Simulation summary

According to DFT (r2SCAN), PtAu₅(20-1) (space group #12) has a surface energy of 1.04 J/m2.
At the DFT (r2SCAN) level, the (001) surface of VNiSi (space group Pnma) shows a surface energy of 2.55 J/m2.
At the DFT (r2SCAN) level, MnFeGa(11-20) (space group #194) shows a surface energy of 1.66 J/m2.
According to r2SCAN+rVV10, SrCoOS(21-30) (space group #186) has a surface energy of 0.93 J/m2.
According to DFT (r2SCAN), BaPdP₂O₇(101) (space group #62) has a surface energy of 0.70 J/m2.
According to DFT (r2SCAN), the (10-1) surface of Pb2TmSbO6 (space group C2/c) has a surface energy of 0.86 J/m2.
According to DFT (r2SCAN), the (010) surface of Pd3CuGa (space group Cmcm) has a surface energy of 1.56 J/m2.
At the DFT (r2SCAN) level, ScNi₃Si₂(401) (space group #12) shows a surface energy of 2.03 J/m2.
According to DFT (r2SCAN), Bi₇Ta₃O₁₈(02-1) (space group #1) has a surface energy of 0.75 J/m2.
According to r2SCAN+rVV10, In₂₃Se₂₈(10-1) (space group #8) has a surface energy of 0.41 J/m2.
At the r2SCAN+rVV10 level, HgCd₇Te₈(331) (space group #216) shows a surface energy of 0.45 J/m2.
At the r2SCAN+rVV10 level, K₂CuCl₅(111) (space group #107) shows a surface energy of 0.27 J/m2.
According to DFT (r2SCAN), NaHf₄N₅(010) (space group #71) has a surface energy of 1.27 J/m2.
According to r2SCAN+rVV10, the (101) surface of Cs2HgF4 (space group I4/mmm) has a surface energy of 0.40 J/m2.
At the r2SCAN+rVV10 level, α-zirconium(11-22) shows a surface energy of 2.09 J/m2. In experiments on Zr (α (hcp), P63/mmc), the mean surface energy is 1.9 J/m².
At the DFT (r2SCAN) level, a (100)-oriented surface of CoSb₃ (cobalt triantimonide) (space group #204) (spin-restricted) shows a surface energy of 0.89 J/m2.
At the DFT (r2SCAN) level, Sr₄Hg₃Sb(100) (space group #139) shows a surface energy of 0.56 J/m2.
At the r2SCAN+rVV10 level, a (001)-oriented surface of ScAsO₄ (scandium arsenate) (space group #88) shows a surface energy of 1.00 J/m2.
According to DFT (r2SCAN), Gd₃InN(110) (space group #221) has a surface energy of 1.24 J/m2.
According to r2SCAN+rVV10, Ca₃Pd₂Ga₉(013) (space group #71) has a surface energy of 1.24 J/m2.
At the r2SCAN+rVV10 level, TaNiSi(112) (space group #62) (spin-restricted) shows a surface energy of 2.84 J/m2.
At the DFT (r2SCAN) level, the (211) surface of Mn17Fe12 (space group I-43m) shows a surface energy of 1.92 J/m2.
At the r2SCAN+rVV10 level, U₈NbSb₈Te₇(001) (space group #107) shows a surface energy of 0.47 J/m2.
According to r2SCAN+rVV10, Hf₂NbGe₂(111) (space group #127) has a surface energy of 2.36 J/m2.
At the DFT (r2SCAN) level, the (041) surface of Sc2ZnN (space group Cmcm) shows a surface energy of 1.75 J/m2.
At the r2SCAN+rVV10 level, P₄Se₄(001) (space group #14) shows a surface energy of 0.19 J/m2.
At the DFT (PBEsol) level, Mg₃RhSn(110) (space group #63) shows a surface energy of 0.99 J/m2.
At the DFT (r2SCAN) level, TbTh₃(221) (space group #221) shows a surface energy of 1.14 J/m2.
According to DFT (r2SCAN), a (112)-oriented surface of Cu₂FeSnSe₄ (CFTSe) (space group #121) (remark: may be polar) has a surface energy of 0.38 J/m2.
At the DFT (r2SCAN) level, Mg₁₅PdS₁₆(110) (space group #229) shows a surface energy of 0.78 J/m2.
According to r2SCAN+rVV10, Pd₃Bi₂S₂(100) (space group #199) has a surface energy of 0.86 J/m2.
According to DFT (PBEsol), Ti₄Ga₂AlGe₅(001) (space group #119) has a surface energy of 1.58 J/m2.